DFT results

| crystal | symmetry | case | method | remark | result |
|---|---|---|---|---|---|
| orthorhombic Li3O2PS2 | Fmm2 | - | PBEsol | - | mass density 2.228 g cm⁻³; ⟨dNN⟩ 1.891 Å; length of lattice vector a 7.199 Å; b-axis length 7.394 Å; lattice parameter c 8.285 Å; mean nearest-neighbour distance of O 1.555 Å |
| trigonal CHf4N5Ti2 | P3m1 | neutral N vacancy (site 1 of 5), vs. pure elements, 48 atoms/cell | PET-MAD-S 1.6 (machine-learned potential) | - | formation energy 2.91 eV |
| rhombohedral CrN5Ti4 | R-3m | - | r2SCAN | - | length of lattice vector a 2.989 Å; lattice parameter c 36.31 Å |
| orthorhombic ClScSe | Pmmn | isolated sheet, layer count 1 | evGW0@r2SCAN | - | calculated Eg 3.96 eV |
| Ti15AgC16 | Im-3m | - | r2SCAN | - | length of lattice vector a 8.689 Å |
| tetragonal InSe4Y8 | I4/m | (101) surface, slab thickness = 3.8 Å | r2SCAN | - | vacuum work function 3.30 eV |
| orthorhombic GaRh5Y6 | Immm | (001) surface, slab thickness = 21.7 Å | r2SCAN | - | ⟨dNN⟩ 2.903 Å; slab thickness between the outermost nuclei 19.73 Å; shortest interatomic distance d_min 2.748 Å |
| rhombohedral As6BaSr8 | R-3 | - | PBEsol | - | length of lattice vector a 9.081 Å; lattice parameter c 20.22 Å |
| monoclinic Ga2HfHg | C2/m | - | PBEsol | - | volume per atom 17.9 Å3/atom |
| tetragonal AlMgY2 | P4/mmm | neutral Y on the Al site, vs. pure elements, 32 atoms/cell | PBEsol | - | formation energy 1.84 eV |
| tetragonal GaHg5Mg2Te8 | I-42m | long dopant–dopant distance | PBEsol | doubtful | cell spin magnetic moment 0.500 Bohr magnetons; maximum site-projected spin moment 0.097 Bohr magnetons; pairwise interaction energy ΔE_int (positive = repulsive) 0.617 eV |
| orthorhombic Au2Mg3Zr | Pmc21 | (110) surface, slab thickness = 8.1 Å | HISS | - | vacuum work function 3.69 eV |
| 2H-tungsten disulfide | P63/mmc | Zr on the W site, site fraction 1/8 | LDA | doubtful: it includes the strain energy of another functional's geometry | substitution energy E_sub -0.32 eV |
| tetragonal Cu4Ni5 | I4/mmm | - | PBEsol+DMFT | - | largest lasting magnetic moment of any d shell in the paramagnetic regime 0.284 Bohr magnetons; largest instantaneous d-electron local moment 1.012 Bohr magnetons |
| monoclinic Cu2GeHgS3Se | Cm | - | HISS | - | calculated smallest direct gap 1.469 eV; hole eff. mass (directional harmonic avg.) 0.373 m_0 |
| monoclinic Ag4Se4Si | Cm | (010) surface, slab thickness = 17.6 Å | HISS | doubtful: it includes the strain energy of another functional's geometry | surface formation energy 0.21 J/m² |